Simulation summary

With PBEsol, we obtain for the Mo-Pt compound MoPt [No. 51] (+3.6% shear deformation between [010] and [001]) a lowest optical phonon at the zone centre (negative if imaginary) of 93.08 cm⁻¹.